First-principles data

Task: estimate the CCSD(T)//ωB97X-D3(BJ) result for the gas-phase dissociative electron attachment e⁻ + HfCl2(NEtMe) → HfCl2 + NEtMe⁻ (remark: not checked against measurements; spin-contaminated).
Answer: reaction threshold energy from thermochemistry at 0 K 3.46 eV

Q: What does CCSD(T)//ωB97X-D3(BJ) give for the gas-phase dissociative electron attachment e⁻ + Ta(NtBu)Cl → TaCl + NtBu⁻ (remark: not checked against measurements; includes a large, rough spin-orbit shift; a ground state's spin is unsure)?
A: The reaction threshold energy from thermochemistry at 0 K is 5.73 eV.

Q: What does CCSD(T)//ωB97X-D3(BJ) give for the gas-phase dissociative electron attachment e⁻ + MoCpF2 → MoCpF + F⁻ (remark: not checked against measurements; a ground state's spin is unsure)?
A: The reaction threshold energy from thermochemistry at 0 K is 1.41 eV.

Task: estimate the PBE0-D3(BJ)//ωB97X-D3(BJ) result for the gas-phase dissociative ionization e⁻ + Ti(tBu)(OMe)3 → Ti(tBu)(OMe)2⁺ + OCH3 + 2 e⁻ (remark: not checked against measurements).
Answer: reaction threshold energy from thermochemistry at 0 K 10.22 eV

Task: estimate the CCSD(T)//ωB97X-D3(BJ) result for the gas-phase dissociative ionization e⁻ + InMe2(tBu) → InMe(tBu) + CH3⁺ + 2 e⁻ (remark: not checked against measurements).
Answer: reaction threshold energy from thermochemistry at 0 K 12.45 eV

Q: What does r2SCAN-D4//ωB97X-D3(BJ) give for the gas-phase dissociative ionization e⁻ + ZnEt(NMe2) → ZnEt + NMe2⁺ (rearranged) + 2 e⁻ (remark: not checked against measurements)?
A: The reaction threshold energy from thermochemistry at 0 K is 8.67 eV.

Task: estimate the CCSD(T)//ωB97X-D3(BJ) result for the gas-phase dissociative ionization e⁻ + CuCl(C2Me2) → CuCl⁺ + MeC≡CMe + 2 e⁻ (C2Me2: 2-butyne) (remark: not checked against measurements).
Answer: reaction threshold energy from thermochemistry at 0 K 12.08 eV

Q: What does B2GP-PLYP-D3(BJ)//ωB97X-D3(BJ) give for the production of OAc⁻ plus La(OAc)2 by dissociative attachment of a free electron to vapor-phase La(OAc)3 (remark: not checked against measurements)?
A: The reaction threshold energy from thermochemistry at 0 K is 2.86 eV.